compound, space group, functional, ΔEf [eV atom⁻¹]
CNZr6, #163, DFT (r2SCAN), -0.7
CaGaN, #129, r²SCAN+rVV10, -0.9
GeN4Si2, #122, DFT (r2SCAN), -0.8
Mg8Cd7Sn16GeP32, P-4, HSEsol, -0.2
BiLiNi, #189, DFT (r2SCAN), -0.2
FePd2, #139, DFT (r2SCAN), -0.2
LaTiSbO6, P312, DFT (r2SCAN), -2.8
GeHf3Si5, #63, DFT (r2SCAN), -0.5
BeCl12Zr6, #148, r²SCAN+rVV10, -2.0
Mg3Te4Zn, #31, r²SCAN+rVV10, -0.9
AgBaCuSe2, #62, DFT (r2SCAN), -1.1
NbS (niobium(II) sulfide), #187, DFT (r2SCAN), -1.1
AgGaSc2, #225, DFT (r2SCAN), -0.5
As6Ca20HgPbSe18Sn6, #164, r²SCAN+rVV10, -1.7
AuTi2, #139, DFT (r2SCAN), -0.4
O12Sc2Sr3Te2, #148, DFT (r2SCAN), -2.6
Cu2NaO6Rb9, #12, r²SCAN+rVV10, -1.1
CsNi4P3, #123, DFT (r2SCAN), -0.5
AgScS2, Pnma, DFT (r2SCAN), -1.4
GaNb4Se9, #156, r²SCAN+rVV10, -0.8
N5SrZr4, #166, DFT (PBEsol), -1.8
BiKNaS2, #2, r²SCAN+rVV10, -0.9
KH11C6O2, P-1, HSE06+D3, -0.5
Ca2Y2HfSi3O13, P21/m, DFT (r2SCAN), -3.5
CrGa2Te4, #164, r²SCAN+rVV10, -0.4
Ge3O8Zn2, #147, DFT (r2SCAN), -1.7
Nd(NH2SO3)3·2H2O, #2, r²SCAN+D4, -1.3
Ga2SSe, #186, HSE06+D3, -0.7
Ga2MgN4Sn, #114, DFT (r2SCAN), -0.5
RbHf3NbN5, R3m, DFT (r2SCAN), -1.5
BaHf2O6Pb, #225, DFT (r2SCAN), -3.2
B2ISc2, #194, DFT (r2SCAN), -0.7